DFT results

When a phosphorus dopant on a nitrogen site (PN) (next to 1 Ge and 2 Si) in orthorhombic GeSiN2O [Pmm2] (1/16 substitution) is calculated with SevenNet-0+D3(BJ) (machine-learned potential), the substitution energy E_sub is 3.32 eV.
We ran MS-PBEl on a tellurium dopant on an arsenic site (TeAs) (site 4 of 4) in triclinic BiAs2S4 [P1] (1/8 substitution) (remark: doubtful: it includes the strain energy of another functional's geometry) and found that its substitution energy E_sub is 0.73 eV.
We ran r²SCAN+D3(BJ) on an antimony dopant on a copper site (SbCu) in orthorhombic distrontium cuprate [Immm] (1/5 substitution) and found that its substitution energy E_sub is 0.20 eV.
We ran DFT (PBEsol) on a lead dopant on an antimony site (PbSb) (6-fold site) in rhombohedral LaSb5O12 [R-3m] (1/10 substitution) and found that its substitution energy E_sub is 4.04 eV.